Within rev-vdW-DF2, subsurface interstitial F under the Mo(100) surface (1.3 F atoms/nm², most stable site 2.15 to 4.3 Å deep) is found to have a z(F) − z(top atoms of clean surface) of -4.48 Å, a minimum F–Mo interatomic distance of 2.04 Å and a partial charge on F from Bader analysis of -0.81 e. ε-TaN(10-11), N termination, with F in a subsurface interstitial site (most favorable subsurface site in the top 2.15 Å for the most weakly adsorbed atom at a coverage of 9.5 F atoms per nm² (8 per supercell), the rest left on the surface) was studied in rev-vdW-DF2 (remark: metastable, as a structure with another adatom moved lies lower), where its z(F) − z(top atoms of clean surface) equals -2.09 Å, its minimum F–Ta interatomic distance equals 2.07 Å, its minimum F–N interatomic distance equals 2.32 Å, its r(F···F) to the closest other F in the layer equals 3.91 Å and its partial charge on F from Bader analysis equals -0.77 e. subsurface interstitial F under the Si-terminated tetragonal WSi2(112) surface (the most weakly bound atom of an adsorbed layer of 9.7 F atoms/nm² (8 per cell), with the others left on the surface, most stable site 2.15 to 4.3 Å deep) was studied in rev-vdW-DF2 (remark: metastable, as a structure with a displaced host atom lies lower), where its z(F) − z(top atoms of clean surface) equals -3.31 Å, its minimum F–Si interatomic distance equals 1.65 Å, its minimum F–W interatomic distance equals 2.05 Å, its r(F···F) to the closest other F in the layer equals 4.98 Å and its partial charge on F from Bader analysis equals -0.96 e. Within rev-vdW-DF2, the transition state for diffusion of F into the Si/Ti-terminated C54-TiSi2(131) surface (axes a < b < c, the most weakly bound atom of an adsorbed layer of 5.4 F atoms/nm² (4 per cell), with the others left on the surface, between its most stable site up to 2.15 Å deep and that 2.15 to 4.3 Å deep) (remark: the saddle leads to a state with a displaced host atom) is found to have a z(F) − z(top atoms of clean surface) of -3.27 Å, a minimum F–Si interatomic distance of 1.74 Å, a minimum F–Ti interatomic distance of 2.04 Å, a r(F···F) to the closest other F in the layer of 5.91 Å and a partial charge on F from Bader analysis of -0.98 e.